## ZrTiVN3 [P3m1]
r²SCAN results
a: 3.068 Å
lattice constant c: 7.420 Å
ρ: 6.371 g cm⁻³
average nearest-neighbour interatomic distance: 2.136 Å

## zinc(II) selenide (ZnSe) [P63mc]
GGA-PBEsol results
a: 3.982 Å
lattice constant c: 32.55 Å
ρ: 5.362 g cm⁻³
average nearest-neighbour interatomic distance: 2.439 Å
d_min(Se–first shell): 2.438 Å
distance from selenium to the furthest atom in its first coordination sphere: 2.445 Å
measured: ZnSe (F-43m): density 5.265 g/cm³

## CoFeBi2O8 [Cmmm]
r²SCAN results
a: 6.513 Å
unit-cell edge length b: 6.532 Å
lattice constant c: 6.569 Å
ρ: 7.852 g cm⁻³
average nearest-neighbour interatomic distance: 1.928 Å
d_min(Co–first shell): 1.871 Å

## Cs2HI [P4/mbm]
r²SCAN results
a: 8.892 Å
lattice constant c: 4.360 Å
ρ: 3.793 g cm⁻³
average nearest-neighbour interatomic distance: 3.307 Å
d_min(H–first shell): 3.096 Å
distance from hydrogen to the furthest atom in its first coordination sphere: 3.096 Å